Calculated properties

* ZrTi₆Sn₃Si (R3m): PET-OMAD-S (machine-learned potential) Hill-averaged shear modulus GH 52.97 GPa, E_Hill 137.8 GPa, frequency of the highest optical mode at Γ in the computed cell 358.0 cm^-1, ZrTi₆Sn₄–ZrTi₆Si₄ mixing energy (R-3m endmembers as reference) -1.098 meV per atom, Voigt-Reuss-Hill Poisson ratio ν_VRH 0.301, longitudinal wave speed cL in a polycrystal 5.365 km s⁻¹
* Y₂FeAl₄Ge₂ (I4/mmm), neutral Y vacancy (V(Y)), 36-atom cell: HISS DOS within ~0.4 eV of EF 0.287 states/eV per atom
* CuAlBr₄ (P-42c), Zn dopant on an Al site (Zn(Al)), 1 in 4: DFT-PBEsol largest local spin magnetic moment μ_spin 0.161 μ_B
* BiSb₅Se₄S₂Te₃ (P1): PET-OMat-S+D3(BJ) (machine-learned potential) K0 34 GPa
* Fe₂IrAl₃(110) surface (P4/mmm), 4.1 Å film: mBEEF work function φ 4.64 eV
* LaCoNiAs2, (100) film, about 8 Å thick, with Ce for the outermost La: BLYP+U+SOC (remark: doubtful) net magnetic moment μ 0.10 μB per atom
* Ti₂Ir₂Co₂GaAl (P-4m2): DFT-PBEsol a 4.205 Å, c lattice constant 5.970 Å
* Al₄PAsSb₂(010) surface (Cm), 8.3 Å film: DFT (r2SCAN) surface formation energy 0.71 J/m^2
* SrCaF2 (R-3m): DFT-PBEsol formation energy from the elements -2.90 eV per atom
* BaSrBiF₂ (I4mm): SevenNet-0 (machine-learned potential) (remark: without LO-TO splitting) highest Γ-point phonon frequency 235 cm^-1
* YAu (Cmcm), (100) surface, 11.1 Å film: hybrid DFT (HSE06) calculated band-gap energy 0.00 eV
* W2TiMoSe8 (Cm): r2SCAN+D3(BJ) a 26.44 Å, unit-cell parameter b 3.328 Å, c lattice constant 5.811 Å
* Ba2TiRuO6 (Cmmm), La substituting for Ba, 1 in 6: vdW-DF-C09 DOS within ~0.4 eV of EF 0.367 states/eV per atom, spin polarization P close to the Fermi level -9.05 %, total magnetic moment per cell 2.649 μ_B, largest local spin magnetic moment μ_spin 0.617 μ_B
* Au₄Si(001) surface (C222₁), 7.8 Å film: DFT (r2SCAN) surface formation energy 0.95 J/m^2
* chalcopyrite CuInSe2 (I-42d), Ni substituting for Cu, 10% Ni: r2SCAN+rVV10 (remark: doubtful: the moment doesn't fit the electron count, so bands are partly filled on this k-mesh) total magnetic moment per cell 1.25 μ_B, largest local spin magnetic moment μ_spin 0.916 μ_B
* wolframite-type NiWO₄, Au dopant on a Ni site (Au(Ni)), 1 in 4: B3LYP (remark: not the ground state) calculated E_LUMO − E_HOMO 1.495 eV, total magnetic moment per cell 7 μ_B, largest local spin magnetic moment μ_spin 1.742 μ_B